Computed values

Q: What does DFT (LDA) give for the (11-20) facet of rhombohedral P2YZr in R-3m, rhombohedral (13.3 Å thick)?
A: The density of states within about 0.2 eV of the Fermi energy is 0.467 states/eV per atom.

Task: estimate the DFT-PBEsol result for a (010) slab of BiPd4Pt (about 8 Å thick, orientation given in the ordered crystal's axes, with nickel in place of the outermost palladium).
Answer: calculated bandgap 0.0 eV

Task: estimate the DFT-r2SCAN result for a neutral Ru-site vacancy (VRu) in tetragonal Al4Ni2PtRu in P4mm, tetragonal (32-atom supercell).
Answer: mean outward relaxation of the nearest neighbours around the defect -0.013 Å and largest atomic shift in the host crystal 0.040 Å

Task: estimate the PET-OMAD-S+D3(BJ) (machine-learned potential) result for a neutral As-site vacancy (VAs) (site 1 of 4) in triclinic Al3As2Sb in P1, triclinic (24-atom supercell, elemental reference states).
Answer: E_f 3.6 eV